Computed values

ωB97M-V/SMD//B3LYP-D4 run on F⁻-induced Si–Si bond scission in the silicon model cluster Si(SiH3)(OH)2–SiH3 in water, 1 explicit waters beyond the reactants, c(etchant) = 1 mol/L, associative (remark: this method missed its lab check; with so few waters the separated reactants lie too high, so the etchant seems too reactive) finished: electronic energy of the product complex relative to the separated reactants = -153.6 kJ/mol
ωB97M-V/SMD//B3LYP-D4 run on the aqueous cleavage of the Sn-O bond of Sn(OH)3-OSn(OH)3 (a cluster model of SnO2) by HF2⁻, 3 further explicit waters, etchant at 1 mol/L, a path on which the metal first binds the new group (remark: this method missed its lab check; includes the metal's uptake of water; the metal may hold too few waters; forms with a further bridge, which can be much lower, were left out) finished: electronic energy of the product complex relative to the separated reactants = -215.5 kJ/mol
ωB97M-V/SMD//B3LYP-D4 run on reaction in which water breaks the Si-F bond of aqueous Si(OH)3-F, associative mechanism, in pure water, 6 extra water molecules treated explicitly (remark: this method missed its lab check) finished: electronic energy of the product complex relative to the separated reactants = -28.6 kJ/mol
ωB97M-V/SMD//B3LYP-D4 run on aqueous cleavage of the Si-As bond of SiF3-AsH2 (a cluster model of arsenic-doped silicon) by water, associative mechanism, in pure water, 3 extra water molecules treated explicitly (remark: this method missed its lab check) finished: electronic energy of the product complex relative to the separated reactants = -101.7 kJ/mol
ωB97M-V/SMD//B3LYP-D4 run on reaction of HfF3-NHHf(OH)3 (a model cluster for the oxidized hafnium nitride surface) with H2O2 in water that breaks the Hf–N bond without O–O cleavage, 3 additional explicit H₂O, etchant at 1 mol L⁻¹, path starting with binding of the new group at the metal center (remark: this method missed its lab check; includes the metal's uptake of water; the metal may hold too few waters; forms with a further bridge, which can be much lower, were left out) finished: electronic energy of the product complex relative to the separated reactants = -330.4 kJ/mol
ωB97M-V/SMD//B3LYP-D4 run on oxidation of the Si-Si bond of cluster-model SiGe, Si(OH)3-Si(GeH3)3, by peracetic acid (PAA) in water, 3 extra explicit H2O, [etchant] = 1 M, multistep oxidation pathway (remark: this method missed its lab check) finished: electronic energy of the product complex relative to the separated reactants = -583.3 kJ/mol
ωB97M-V/SMD//B3LYP-D4 run on reaction in water of the H2PO4⁻ anion with the silicon nitride model compound Si(NH2)(OH)2-NHSiH3 to break the Si–N bond, microsolvated by 3 extra waters, 1 mol/L etchant, associative route (remark: this method missed its lab check) finished: electronic energy of the product complex relative to the separated reactants = -87.3 kJ/mol
ωB97M-V/SMD//B3LYP-D4 run on Si–Si bond rupture in aqueous medium with OH⁻ as the etching species (silicon represented by the cluster SiF3–SiH(SiH3)2), microsolvated by 3 extra waters, 1 mol/L etchant, associative route (remark: this method missed its lab check) finished: electronic energy of the product complex relative to the separated reactants = -249.8 kJ/mol
ωB97M-V/SMD//B3LYP-D4 run on Si-O bond-breaking step in the wet etch of Si(CH3)2(OH)-OSi(OH)3 (low-k organosilicate glass cluster model) by aqueous HF with H3PO4, explicit solvation by 3 extra waters, 1 molar etchant in preassociated form, associative channel (remark: this method missed its lab check) finished: electronic energy of the product complex relative to the separated reactants = -68.3 kJ/mol
ωB97M-V/SMD//B3LYP-D4 run on Ge–Ge bond cleavage in Ge(GeH3)3-GeH3 (Ge cluster model) by H2O, assisted by H3PO4, in aqueous solution, 1 M etchant, +3 explicit H2O, direct reaction, no adduct formed (remark: this method missed its lab check; a structure keeps a stray imaginary mode) finished: electronic energy of the product complex relative to the separated reactants = 14.6 kJ/mol